Calculated properties

Within GGA-PBEsol, wurtzite AlN with 8.33% Sr and 8.33% Si on the cation sublattice (σ = 0, Al<sub>40</sub>Sr<sub>4</sub>Si<sub>4</sub>N<sub>48</sub> SQS (one configuration), homogeneous P reversal, wurtzite → h-BN-like → inverted wurtzite) (remark: the same calculation in r2SCAN+rVV10 missed its lab check; real films switch at far lower fields) is found to have an intrinsic coercive field from the path's steepest slope (forward) of 32.8 MV/cm and an intrinsic coercive field from the path's steepest slope (backward) of 33.3 MV/cm.
Hf(NH<sub>2</sub>)F<sub>4</sub>* → Hf(NH<sub>2</sub>)F<sub>3</sub>* + F* on Hf/N-terminated HfN(100) was studied in optB88-vdW//rev-vdW-DF2 (remark: the same calculation in rev-vdW-DF2 missed its lab check), where its activation barrier from the adsorbed reactant equals 1.33 eV.
Within RPBE, CuZn (Pm-3m) (under [111] uniaxial tensile stress) (remark: not checked against measurements; in r2SCAN an instability sets in before the peak) is found to have an engineering tensile strain at the peak stress of 17.5 %.
The etch step (*C)3CH + HF(g) → (*C)2CHF + *CH (HF breaking the C-C back bond) on diamond(111) fully capped with H (one H per top C, 1.0 ML) (in-plane cell area of 0.88 nm²) was studied in transition-state theory on HSE06-D3(BJ)//r2SCAN+rVV10 with a CCSD(T) cluster correction (remark: r2SCAN+rVV10 missed its lab check on barriers), where its log10 of the rate of crossing the barrier in s⁻¹ (from the gas at 1 Torr, per free site, 25 °C) equals -97.2, its log10 of the rate of crossing the barrier in s⁻¹ (from the gas at 1 Torr, per free site, 250 °C) equals -54.3 and its log10 of the rate of crossing the barrier in s⁻¹ (from the gas at 1 Torr, per free site, 600 °C) equals -31.4.
Within r2SCAN ΔSCF on r2SCAN+rVV10 geometries, a surface Ti atom (bonded to H and 5 O; 1.0 Å below the adsorbate-free surface's top heavy atom) beside the adsorbed product of the step H2 → H* + H* (H2 dissociates at a bond to H) on bare rutile TiO2(110) (coverage 0.87 per nm²) (remark: the product may have lower forms; less sure for a transition metal in a compound) is found to have an initial-state part of the Ti 2p3/2 shift (relative to the substrate's own line) of -0.42 eV.
Within r2SCAN+rVV10, a shorted capacitor of wurtzite Al0.67Sc0.33N (0001) between Ti-ended TiN(111) electrodes (8 cation planes thick, ordered alloy with zigzag chains of the rarer cation, rock-salt TiN strained to fit the film, abrupt single-domain model, with 1/3 N removed and 1/3 O added for each outermost cation at its top interface, polarized toward the top interface, at the interface that the polarization points away from) (remark: not checked against measurements; the electrode is strained by up to 5.6%) is found to have an areal density of contacts from the film's Sc to the electrode's Ti of 14.5 per nm², a shortest length of contacts from the film's Sc to the electrode's Ti of 2.69 Å and a mean length of contacts from the film's Sc to the electrode's Ti of 3.18 Å.
Within RPBE on r2SCAN+rVV10 geometries, a w-AlN(0001) capacitor (Pt(111) electrodes, shorted, V = 0) (8 cation planes thick, fcc Pt strained to fit the film, abrupt single-domain model, with 1/3 N removed for each outermost cation at its top interface, polarized away from the top interface) (remark: the same calculation in HSE06 missed its lab check; an electrode reconstructed) is found to have an electron barrier (interface that the polarization points away from) of 2.50 eV, an electron barrier (interface that the polarization points toward) of 2.98 eV, a hole barrier (interface that the polarization points away from) of 1.85 eV and a hole barrier (interface that the polarization points toward) of 1.37 eV.
An O atom (bonded to 3 Ga; 2.62 Å from the defect) at an O vacancy holding two H (charge 0; as two H on metals; the missing O was bonded to 2 Ga and 1 Zn; nearest metals Ga at 1.8 Å, Zn at 2.0 Å, Zn at 3.0 Å, Zn at 3.1 Å and Ga at 3.2 Å) in a-GaZnO (Ga:Zn = 1:1) was studied in HSE06 on r2SCAN geometries (remark: such values missed their lab check; a learned potential made the glass; includes a lasting rearrangement of the glass), where its quadrupole coupling C_Q of ¹⁷O equals 5.07 MHz.